Simulation summary

A neutral Nb vacancy (14-fold site) in Nb3VRu4 in P4/mmm (32-atom cell, from the pure elements) was studied in r2SCAN+rVV10, where its E$_{form}$ equals 2.06 eV.
The (100) surface plane of ferruccite (sodium fluoroborate) (6.8-Å-thick slab) was studied in DFT-r2SCAN, where its mean NN distance equals 1.547 angstrom, its slab thickness between the outermost nuclei equals 5.569 angstrom and its minimum atomic pair distance r$_{min}$ equals 1.383 angstrom.
Within N12, the MgAgSn(110) surface in I4/mmm, no. 139 (4.5-Å-thick slab) is found to have a calculated band gap of 0.00 eV.
Within HISS, W substituting for Zr (site 1 of 2) in Hf2Zr2NbN5 in C2 (1 in 6) is found to have a density of states N(E) averaged over approximately E$_F$ ± 0.4 eV of 0.218 states/eV per atom.
Within r2SCAN+D3(BJ), 1T'-tungsten telluride in P2$_1$/m, no. 11 is found to have a mean interlayer spacing ⟨d⟩ of 7.129 angstrom.
the Pb$_6$Se$_5$Te(10$\bar{1}$0) surface in P$\bar{3}$m1, no. 164 (7.5-Å-thick slab) was studied in DFT-r2SCAN, where its mean NN distance equals 2.863 angstrom, its slab thickness between the outermost nuclei equals 6.573 angstrom and its minimum atomic pair distance r$_{min}$ equals 2.820 angstrom.
Within DFT-PBEsol, the CuSnSbSe$_3$(100) surface in P2$_1$/m, no. 11 (8.1-Å-thick slab) is found to have a work function φ of 4.60 eV.
CsSnFBr$_2$ in P2$_1$/m, no. 11 was studied in DFT-PBEsol, where its calculated band gap equals 2.69 eV.